Calculated properties

praseodymium sesquioxide (space group #164), +1% strain applied along the [0001] axis / PBEsol / ⟨ε⊥⟩ -0.241 %
tantalum niobium carbide (TaNb2C3) (space group #155), +1.5% strain applied along the [0001] axis / PBEsol / ⟨ε⊥⟩ -0.288 %
Ti-Fe-Co-Pt compound TiFeCoPt (space group #99), +3% strain applied along the [110] axis / PBE / ⟨ε⊥⟩ -0.651 %
barium zirconium tin oxide (Ba3ZrSn2O9) (space group #123), +1% strain applied along the [001] axis / PBEsol / ⟨ε⊥⟩ -0.222 %
ordered In0.25Ga0.75Te0.25Se0.75 (space group #156), +3% strain applied along the [11-20] axis / PBE+D3(BJ) / ⟨ε⊥⟩ -0.735 %
NaAuTe (space group P63/mmc), -0.5% uniaxial strain along [0001] / PBE / ⟨ε⊥⟩ 0.032 %
Au-Pd-Cu-Al compound Au3Pd2Cu2Al2 (space group #156), -0.75% strain applied along the [0001] axis / PBEsol / ⟨ε⊥⟩ 0.226 %
ordered In0.5Sc0.5N (space group #156), -1% strain applied along the [1-100] axis / PBEsol / ⟨ε⊥⟩ 0.391 %
Ca2Si3C (space group #155), -2.4% strain applied along the [1-100] axis / PBE / ⟨ε⊥⟩ 0.778 %
Hf2Ti2C3N (space group #160), -0.8% strain applied along the [1-100] axis / PBE / ⟨ε⊥⟩ 0.163 %
GeSi7 (space group R3m), -3% uniaxial strain along [0001] / PBEsol / ⟨ε⊥⟩ 0.578 %
zinc telluride (space group #186), -0.75% strain applied along the [11-20] axis / PBEsol / ⟨ε⊥⟩ 0.211 %
ordered Ge0.1Si0.9 (space group #160), -0.8% strain applied along the [0001] axis / PBEsol / ⟨ε⊥⟩ 0.146 %
yttrium copper cobalt phosphide (YCuCoP2) (space group #119), -3% strain applied along the [001] axis / PBE / ⟨ε⊥⟩ 0.996 %
double perovskite La2CrFeO6 (space group #148), -2% strain applied along the [0001] axis / PBE (remark: not the ground state) / ⟨ε⊥⟩ 0.537 %
CuZn2GaS4 (space group I-42m), -1.5% uniaxial strain along [001] / PBEsol / ⟨ε⊥⟩ 0.576 %